DFT results

Formula; Space group; System; Theory; Hole deformation potential [eV]
tetragonal AgZnAuSiTe4; I-4; temperature: 600, bands: hse06, carriers: holes, doping: 19; strained cells' levels (r2SCAN, without spin-orbit coupling); 2.6
monoclinic Te5S; C2; temperature: 300, bands: hse06, carriers: holes, doping: 19; strained cells' levels (r2SCAN, without spin-orbit coupling); 2.5